First-principles data

| compound | functional | remark | result |
|---|---|---|---|
| the reaction MoO2I2* → MoOI2* + O* on Mo(321) | RPBE//rev-vdW-DF2 | it probably has a faster way to split; further bonds break past the saddle | activation barrier relative to the adsorbed reactant 0.09 eV; E_a,app (from the gas-phase reactant) -4.72 eV |
| dissociation of adsorbed CCC(C)O into adsorbed CCCC and O on Ru(10-11) | r²SCAN+rVV10//rev-vdW-DF2 | the same calculation in rev-vdW-DF2 missed its lab check | activation barrier relative to the adsorbed reactant 1.21 eV |